According to r²SCAN+rVV10, C26H18N4Ni (space group Cmc21) (at 6 GPa) has a direction-averaged hole mass m_h (harmonic mean) of 1.588 m₀. According to DFT (LDA), TlNbOBr4 (space group C2) (under biaxial strain of +0.8% in the (010) plane) has a direction-averaged hole mass m_h (harmonic mean) of 0.550 m₀. At the WC level, AlBN2 (space group P-4m2) (under biaxial strain of +1.5% in the (110) plane) shows a direction-averaged hole mass m_h (harmonic mean) of 0.853 m₀. According to r²SCAN+D3(BJ), In4Ga2Se5S (space group P3m1) (uniaxial [1-100] strain of +1.2%) has a direction-averaged hole mass m_h (harmonic mean) of 0.250 m₀, a strain energy of 0.815 meV per atom and a uniaxial stress σ (positive in tension) of 0.832 GPa. According to r²SCAN+D3(BJ), RbPaF6 (space group Cmme) (at 2.5 GPa) (remark: doubtful: two programs disagree under rVV10) has a direction-averaged hole mass m_h (harmonic mean) of 4.151 m₀. At the DFT-r2SCAN level, ZnSnAsP (space group I212121) shows a direction-averaged hole mass m_h (harmonic mean) of 0.138 m₀. At the DFT-HSE06 level, orthorhombic potassium niobate (+4.5% shear, axes [001] and [100]) (remark: doubtful) shows a direction-averaged hole mass m_h (harmonic mean) of 1.514 m₀. According to r²SCAN+rVV10, PbGeBr4 (space group C2/m) has a direction-averaged hole mass m_h (harmonic mean) of 1.107 m₀ and an energy difference ΔE with respect to the C2 phase of 10.22 meV per atom. At the rSCAN level, B5AlN4P2 (space group R3) (under biaxial strain of -1% in the (0001) plane) shows a direction-averaged hole mass m_h (harmonic mean) of 0.756 m₀, a strain energy of 3.991 meV per atom and a mean in-plane stress σ_∥ (positive = tensile) of -7.078 GPa. According to DFT (LDA), C4H4I2HgN2 (space group C2/c) has a direction-averaged hole mass m_h (harmonic mean) of 0.709 m₀. According to DFT-r2SCAN, SrY2Cl8 (space group P4/mmm) has a direction-averaged hole mass m_h (harmonic mean) of 1.119 m₀, an isotropic shear modulus μ (Hill approximation) of 16.76 GPa, a VRH Young's modulus of 44.03 GPa, an elastic constant C11 of 105.8 GPa and an elastic constant C12 of 19.00 GPa. According to rev-vdW-DF2, ZrMo2O8 (space group P-3m1) (at 4.5 GPa) has a direction-averaged hole mass m_h (harmonic mean) of 2.236 m₀.